Simulation summary

1. PdRh₂Ti in P4/mmm, No. 123: PET-OMat-S (machine-learned potential) volume per atom 14.5 Å³/atom
2. ordered Ta₀.₅Nb₀.₅Mo₅ in C2/m, No. 12: r2SCAN+SOC volume per atom 16.0 Å³/atom
3. BaCaO₈Y₄ in F4̄3m, No. 216: HSE06 volume per atom 16.6 Å³/atom
4. MnSe₈Ti₄ in F4̄3m, No. 216: r2SCAN volume per atom 22.7 Å³/atom
5. Pb4CdS5 in Immm: PET-MAD-S 1.6 (machine-learned potential) volume per atom 25.4 Å³/atom
6. Ca₂Pd₃Sc in P4/mmm, No. 123: r2SCAN volume per atom 20.3 Å³/atom
7. Ca₂P₄SnZr in P2/m, No. 10: r2SCAN volume per atom 22.0 Å³/atom
8. Au₆Co₂Ga₆Ni in R3, No. 146: r2SCAN volume per atom 16.5 Å³/atom